Calculated properties

- single Sb adatom at a square-microfacet (A-type) step on the Pd(111) surface: r²SCAN+rVV10 (remark: not checked against measurements; the slab's magnetism may be an artefact) ΔE_ads at the bottom of the step, from the free atom (negative for exothermic adsorption) -5.544 eV